We ran r2SCAN on HSE06 geometries on Sn on Hf's site next to interstitial O in monoclinic HfO2 in P21/c (charge -1, spin 1/2, about C1 symmetry, nucleus: O with 2 O at 2.04 to 2.31 Å and 3 Hf at 2.10 to 2.34 Å, part of the defect and with the most spin) (remark: this charge is never the stable one) and found that its quadrupole coupling eQVzz/h of ¹⁷O is -8.23 MHz and its net spin on the atom (in its Voronoi cell) is 0.573 electrons.
When magnesium at the zirconium position next to hafnium at the zirconium position in m-ZrO₂ (charge -1, spin 1/2, about C1 symmetry, nucleus: O with 1 Hf at 2.05 Å and 2 Zr at 2.08 to 2.21 Å, 2.68 Å from the atom with the most spin) is calculated with HSE06 (remark: this charge is never the stable one; the sign means little, as η is near 1), the quadrupole coupling eQVzz/h of ¹⁷O is -1.33 MHz and the field-gradient asymmetry η is 0.99.